First-principles data

| compound | system | method | remark | ¹⁷O NMR quadrupolar coupling parameter C_Q [MHz] | asymmetry parameter η of the electric field gradient tensor |
|---|---|---|---|---|---|
| In-Ga-Zn oxide (amorphous, 2:3:1 metal atomic ratio) | O atom (bonded to 2 In and 1 Ga; 3.18 Å from the defect) at interstitial H (charge +1; as a hydroxyl; nearest metals Ga at 2.5 Å, In at 2.6 Å, In at 2.6 Å, In at 2.8 Å and Zn at 3.2 Å) | r²SCAN | such values missed their lab check; a learned potential made the glass; includes a lasting rearrangement of the glass | 5.36 | 0.28 |